DFT results

[r²SCAN] NbMoSe2Te2 in P-6m2, neutral Mo(Te) defect, relative to the pure elements, supercell of 24 atoms (remark: doubtful: it includes the strain energy of another functional's geometry): defect formation energy = 3.60 eV
[r²SCAN] Sc4AuAg2In in R-3m, neutral Au(Sc) defect (14-fold site), relative to the pure elements, supercell of 32 atoms: defect formation energy = 0.27 eV